Simulation summary

trigonal Cu3YP2 [P-3m1, No. 164], Zn_Cu (7-fold site), with 8.33% zinc / PBEsol (remark: doubtful: the cells may differ in a second way, such as a distortion that only some of them made, so their differences needn't come from the stated change) / lattice constant a 3.949 Å / lattice constant c 6.549 Å / mean distance from the doped site to its 7 nearest neighbours 2.637 Å / change in volume per atom 2.536 %
tetragonal CoRuLaB2 [I-4m2, No. 119], La_i^×, 25-atom cell, μ_i = μ_i(pure element) / r2SCAN / defect formation energy 4.4 eV